Calculated properties

Compound & Space group & System & Theory & Remark & Result \\
\hline
Cu2HgSnTe4 & I-42m & Ni substituting for Sn, 1 in 4 & DFT-HSE06 & - & calculated energy separation between the highest filled and lowest empty states 0.000 eV; net spin magnetic moment per cell 2 Bohr magnetons \\
Cd₅HgS₂Se₄ & #143 & Au_Cd (next to 1 S and 3 Se), 1 in 15 & DFT (LDA) & - & calculated energy separation between the highest filled and lowest empty states 0.000 eV \\
InGa₃As₂Sb₂ & #5 & In_As⁰, 32-atom cell & DFT-r2SCAN & - & calculated energy separation between the highest filled and lowest empty states 0.000 eV \\
PbBrI & Pnma & Sb substituting for Pb, 1 in 8 & PBE0-1/3 & - & calculated energy separation between the highest filled and lowest empty states 2.795 eV; net spin magnetic moment per cell 1 Bohr magnetons; maximum local spin moment 0.476 Bohr magnetons \\
ThTa₂O₇ & #2 & V_O⁰ (site 4 of 7), 40-atom cell & DFT-HSE06 & - & calculated energy separation between the highest filled and lowest empty states 0.000 eV \\
α-As2Te3 & C2/m & Nb substituting for As (3-fold site), 1 in 12 & r2SCAN+D3(BJ) & doubtful: the moment doesn't fit the electron count, so bands are partly filled on this k-mesh & calculated energy separation between the highest filled and lowest empty states 0.000 eV \\
BZO & #140 & vanadium substituting for Zr, 1 in 8 & DFT-HSE06 & - & calculated energy separation between the highest filled and lowest empty states 3.071 eV; net spin magnetic moment per cell 1 Bohr magnetons; maximum local spin moment 0.850 Bohr magnetons \\
MgCd₂HgS₄ & #121 & Ag_Mg, 1 in 4 & DFT-HSE06 & - & calculated energy separation between the highest filled and lowest empty states 0.000 eV \\
In₂SnTe & #122 & Bi_Sn, 1 in 8 & DFT (LDA) & - & calculated energy separation between the highest filled and lowest empty states 0.000 eV \\
In₆NP₂As₃ & #1 & Se_As (site 1 of 3), 1 in 12 & r2SCAN+D3(BJ) & - & calculated energy separation between the highest filled and lowest empty states 0.000 eV \\
cubic mercuric telluride & #216 & Bi_Hg, 1 in 16 & DFT (LDA) & - & calculated energy separation between the highest filled and lowest empty states 0.000 eV \\
Y₄Ge₇ & #4 & - & DFT (LDA) & - & calculated energy separation between the highest filled and lowest empty states 0.000 eV \\